| formula | system | method | remark | result |
|---|---|---|---|---|
| the reaction CH3CH(CH3)CH2C(CH3)CH3* → CH3CH(CH3)CHC(CH3)CH3* + H* on Ru(10-15) | - | optB88-vdW//rev-vdW-DF2 | not checked against measurements | reaction energy relative to isolated adsorbed species, without coadsorbate interactions -0.63 eV |
| dissociation step SiH$_{3}$OCH(CH$_{3}$)$_{2}$(a) → CH$_{3}$CH(CH$_{3}$)O(a) + SiH$_{3}$(a) on the Si-terminated C49-TiSi$_{2}$(021) slab (bulk cell with a < c < b) | - | rev-vdW-DF2 | not checked against measurements | reaction energy relative to isolated adsorbed species, without coadsorbate interactions -1.37 eV |
| surface reaction CH$_{2}$CCCHCHCHCO_ads → CH$_{2}$CCCHCHCHC_ads + O_ads on single-crystal Rh(211) | - | RPBE//rev-vdW-DF2 | not checked against measurements | reaction energy relative to isolated adsorbed species, without coadsorbate interactions -0.33 eV |
| clean (110) surface of molybdenum | reaction Hf(OiPr)4 → Hf(OiPr)3* + OiPr* (Hf(OiPr)4 = tetraisopropoxohafnium), 1.54 nm² supercell | r²SCAN+rVV10 | not checked against measurements | reaction energy from the separated reactants to the adsorbed products, with the surface annealed -3.97 eV |
| low-cristobalite SiO$_{2}$(101) carrying 4.9 surface-bound Cl per nm² | reaction SiMe3(NMe2) → SiMe3* + NMe2* (opening one of the surface's Si-O bonds; SiMe3(NMe2) = (dimethylamino)trimethylsilane), 1.63 nm² supercell | r²SCAN+rVV10 | not checked against measurements | ΔE$_{rxn}$ (separated reactants → adsorbed products) 2.05 eV |
| 2×1-reconstructed Si$_{0.5}$Ge$_{0.5}$(100) surface, one Cl per dimer atom | etch step (*Si)SiCl3 + *Ge-Cl → *Si-*Ge + SiCl4(g), where the two that stay were already bonded before the step (SiCl4 leaving, with a neighbour's Cl; once the site has reacted with 2 HCl), 1.22 nm² surface cell | RPBE//r²SCAN+rVV10 | r2SCAN+rVV10 missed its lab check on desorption; includes the strain of a crowded layer; one random arrangement of the alloy | reaction energy including product desorption -1.46 eV; desorption energy of the product molecule -0.63 eV |
| otherwise H-saturated Si(001)(2×1) | reaction Si2H6(g) → SiH3* + SiH3* (dissociative adsorption; SiH3 goes to the Si atom and SiH3 to the Sn atom) at the two atoms of one dimer (bare Si and bare Sn), 2.36 nm² surface cell | r²SCAN+rVV10 | not checked against measurements; one fragment hasn't reached its own site; other bonds change too | energy of reaction, from isolated reactants to product -0.52 eV |
| dissociation step *W(CH$_{3}$)$_{3}$(CH) → *W(CH$_{3}$)$_{3}$ + *CH on the (110) facet of W | - | RPBE//rev-vdW-DF2 | this method puts whole depositions too far uphill | reaction energy relative to isolated adsorbed species, without coadsorbate interactions -0.36 eV |
| *CH$_{2}$CH → *CH$_{2}$ + *CH on the Si-terminated (110) facet of Mo$_{3}$Si | - | optB88-vdW//rev-vdW-DF2 | not checked against measurements | reaction energy relative to isolated adsorbed species, without coadsorbate interactions 0.41 eV |
| loss of a C atom from CCC* to the Al/Rh-terminated RhAl(110) surface, leaving C2* + C* | - | rev-vdW-DF2 | not checked against measurements | reaction energy relative to isolated adsorbed species, without coadsorbate interactions 0.08 eV |
| otherwise H-covered Si(111) | reaction BCl3(g) → BCl2* + Cl* (dissociative adsorption) at two neighbouring top atoms (bare Si and bare Si), 1.15 nm² cell | r²SCAN+rVV10 | not checked against measurements | energy of reaction, from isolated reactants to product -2.60 eV |
| TaN(10$\bar{1}$1) surface reaction Ta(CH$_{3}$)(NH$_{2}$)Cl$_{2}$* → Ta(CH$_{3}$)(NH)Cl$_{2}$* + H* (ε phase, N-terminated slab) | - | r²SCAN+rVV10//rev-vdW-DF2 | this method puts whole depositions too far uphill | reaction energy relative to isolated adsorbed species, without coadsorbate interactions -1.32 eV |